{"formula": "Sc₂Sb", "sg": "P4/nmm", "xc": "r2SCAN+SOC", "remark": "doubtful: it includes the strain energy of another functional's geometry", "E_f [eV atom⁻¹]": -0.9}